{"formula": "reaction CH* → C* + H* on Si-terminated C54-TiSi2(111)", "xc": "RPBE//rev-vdW-DF2", "remark": "not checked against measurements; the surface itself rearranges", "surface reaction energy ΔE, each adsorbate in its own cell [eV]": 0.24}